r²SCAN predicts that CaAg<sub>2</sub>SiF<sub>8</sub> (space group P2/m) has a m<sub>h</sub>* along b of 3.3 m_e and a m*<sub>h</sub> (12° off [101]) of 27 m_e. r²SCAN predicts that V<sub>5</sub>WMo<sub>6</sub> (space group Immm) has a spectral reflectance R(λ) at 450 nm of 56 %, a spectral reflectance R(λ) at 550 nm of 58 %, a spectral reflectance R(λ) at 633 nm of 59 % and a spectral reflectance R(λ) at 650 nm of 60 %. r²SCAN gives Ca<sub>2</sub>Au<sub>2</sub>Hg<sub>3</sub> (space group Cmmm) a NN Au–Au separation of 2.77 Å, a d<sub>NN</sub>(Au–Hg) of 2.84 Å, a NN Hg–Hg separation of 2.93 Å and a d<sub>NN</sub>(Ca–Au) of 3.05 Å. r2SCAN+rVV10 gives C<sub>5</sub>H<sub>8</sub>O<sub>7</sub>P<sub>2</sub>S<sub>2</sub> (space group C2/c) an electric field gradient (EFG) V<sub>zz</sub> at phosphorus nuclei of 4.05 ×10²¹ V/m², an electric field gradient asymmetry η at the phosphorus nucleus of 0.74, an electric field gradient (EFG) V<sub>zz</sub> at sulfur nuclei of 17.1 ×10²¹ V/m², an electric field gradient asymmetry η at the sulfur nucleus of 0.87, a magnitude of e²qQ/h at the S site of 28.6 MHz and a maximum sulfur nuclear quadrupole resonance (NQR) frequency of 16.0 MHz. r2SCAN+rVV10 predicts that C<sub>8</sub>H<sub>13</sub>NO<sub>3</sub>S (space group P2<sub>1</sub>) has an energy separation between the two highest valence bands of 0.00 eV. r²SCAN predicts that BaFe<sub>2</sub>AsN<sub>2</sub> (space group P2<sub>1</sub>/m) has a volume per atom of 18 Å3/atom. r²SCAN predicts that dimolybdenum nitride (Mo<sub>2</sub>N) (space group P6<sub>3</sub>/mmc) has a molybdenum 4d density of states at the Fermi energy per eV per molybdenum atom of 1.11 and a nitrogen 2p density of states at the Fermi energy per eV per nitrogen atom of 0.10. r²SCAN predicts that Mg5Au4Sn (space group P4/mmm) has a width of the energy range where the principal components of Re ε differ in sign of 0.00 eV and an average imaginary part of the interband relative permittivity (800–2500 nm) of 49. r2SCAN with spin–orbit coupling predicts that InGeF<sub>5</sub> (space group Immm) has a spin-orbit-induced spin splitting in the valence band of 0.00 meV, a coefficient α of the SOC-induced valence-band spin splitting of 0.00 eV Å, a CB spin splitting of 0.00 meV and a spin-splitting parameter α of the conduction band of 0.00 eV Å. r²SCAN predicts that RhV<sub>3</sub>O<sub>9</sub> (space group C2/c) has a second-order elastic constant C<sub>44</sub> of 20.7 GPa, a second-order elastic constant C<sub>55</sub> of 40.2 GPa, a second-order elastic constant C<sub>66</sub> of 39.1 GPa, a second-order elastic constant C<sub>15</sub> of -5.5 GPa, a second-order elastic constant C<sub>25</sub> of 8.7 GPa and a second-order elastic constant C<sub>35</sub> of 7.3 GPa. r²SCAN gives HfZrRh6 (space group P4/mmm) a CIELAB lightness L* of 76, a CIELAB a* of 19, a b* of -4 and a metric chroma C*<sub>ab</sub> of 19. r²SCAN gives Ba<sub>4</sub>SrH<sub>10</sub> (space group R-3m) an energy separation between the two highest valence bands of 0.38 eV.